First-principles data

crystal  space group  system  measured  method  remark  result
Ca$_4$Sr$_2$TeSe$_5$  C2, monoclinic  strained +1.12% in shear between [100] and [010]  -  PBEsol  -  strain energy E$_s$ 0.327 meV atom⁻¹; τ 0.337 GPa
CdHf3N4  Pm-3m  -  -  r²SCAN  -  mean atomic volume 12.0 Å³/atom
CaMg2P2  P-3m1  -3.6% uniaxial strain along [0001]  -  r²SCAN  -  mean atomic volume 21.0 Å³/atom
AlTa$_2$Zr$_3$  Cmmm, orthorhombic  -  -  HSE06  -  density of states within about 0.4 eV of the Fermi energy 0.770 states/eV per atom; ω$_{max}$(Γ) of the simulation cell 310.0 1/cm
WTaB  Cmcm, orthorhombic  -  -  r²SCAN+SOC  -  mean atomic volume 12.8 Å³/atom
Heusler Co$_2$MnSi  -  biaxially strained by +1.5% in the (110) plane  unstrained Co2MnSi (Heusler, Fm-3m): ordered moment 3.57 μB (for Mn)  PBEsol  -  density of states within about 0.2 eV of the Fermi energy 0.311 states/eV per atom; average Fermi velocity 5.013 10⁵ m/s; near-E$_F$ spin polarization 98.79 %; maximum spin magnetic moment on a single atom 2.933 Bohr magnetons; strain energy E$_s$ 6.733 meV atom⁻¹; mean biaxial stress (tension positive) 6.486 GPa
Zn2BrCl3  Fmm2  -  -  rVV10  doubtful  hole conductivity effective mass (directional harmonic mean) 2.357 m_0
TaW2Ti  C2/m  -  -  PBEsol  -  bulk resistivity at room temperature 13.1 micro-ohm cm
Cd$_3$CaF$_8$  Pm-3m, cubic  -  -  LDA  -  energy relative to the composition-weighted average of CaF$_2$ and CdF$_2$ in their Fm-3m forms 2.677 meV atom⁻¹
Cd2HgMgS4  R3m  -  -  PBEsol  -  mean atomic volume 24.3 Å³/atom
GaCuRh$_2$  Fm-3m, cubic  -  -  LDA  -  formation energy from the elements -0.37 eV per atom
Al$_2$Mg$_2$S$_2$Se$_3$  P-3m1, trigonal  -  -  PBEsol+D4+SOC  -  mean atomic volume 21.3 Å³/atom
BeHg$_6$S$_2$Se$_5$  R3m, rhombohedral  -  -  MACE-MPA-0+D3(BJ) (machine-learned potential)  -  shear modulus (VRH average) 11.54 GPa; polycrystalline Young's modulus (Hill) 32.24 GPa; elastic constant C$_{11}$ 65.61 GPa; elastic constant C$_{12}$ 40.64 GPa; elastic constant C$_{13}$ 41.36 GPa; elastic constant C$_{33}$ 100.0 GPa
Sn$_4$SiS$_4$Se$_6$  P3m1, trigonal  -  -  optB88-vdW  -  mean atomic volume 24.8 Å³/atom
TiTaCr4  F-43m  -2% biaxial strain in the (110) plane  -  HSE03+SOC  -  mean atomic volume 13.0 Å³/atom
ScY$_2$MgAs  P4/mmm, tetragonal  -  -  HISS  without LO-TO splitting  maximum zone-center phonon frequency (no LO-TO splitting) 383 1/cm